Calculated properties

Crystal, Symmetry, System, Functional, Remark, Substitutional energy [eV]
AuMg₃, No. 194, "point defect Cu_Au, on 1 of 8 sublattice sites", PET-OMAD-S (machine-learned potential), -, 1.52
In3Ga3Se2Te4, Cm, "Sb substituting for Te (site 2 of 4), 1 in 12", r2SCAN+rVV10, doubtful: it includes the strain energy of another functional's geometry, 1.47
Al₅As₆Ga, No. 25, "point defect S_As (site 2 of 4), on 1 of 12 sublattice sites", PET-OMAD-S (machine-learned potential), -, -0.51
GaAlAs2, P-4m2, "Si substituting for Al, under +2% of biaxial strain in the (001) plane, 1 in 8", PBE, -, 1.76
Mg4SSeTe2, Amm2, "N substituting for S, 1 in 4", PBEsol, -, 3.00
trinickel silicide, No. 221, "point defect Zn_Si, on 1 of 8 sublattice sites", PBE, -, 1.41
PtSe₂Te₂Ti, No. 6, "point defect P_Se (next to 1 Pt and 2 Ti), on 1 of 8 sublattice sites", MACE-MPA-0 (machine-learned potential), doubtful: it includes the strain energy of another functional's geometry, 1.22
C₄Hf₃Nb, No. 166, "point defect S_C (next to 6 Hf), on 1 of 16 sublattice sites", AM05, doubtful: it includes the strain energy of another functional's geometry, -0.44
Ge₂Ru₂Th, No. 139, "point defect As_Ge, on 1 of 10 sublattice sites", PBEsol, -, -0.31
LaLiSb₂, No. 129, "point defect Y_La, on 1 of 8 sublattice sites", RPBE, doubtful: it includes the strain energy of another functional's geometry, 0.44
B2 AgSc, -, "point defect Au_Ag, on 1 of 16 sublattice sites", r2SCAN, -, -1.28
B1 cadmium sulfide, -, "point defect Zn_Cd, on 1 of 16 sublattice sites", PBEsol, -, 0.13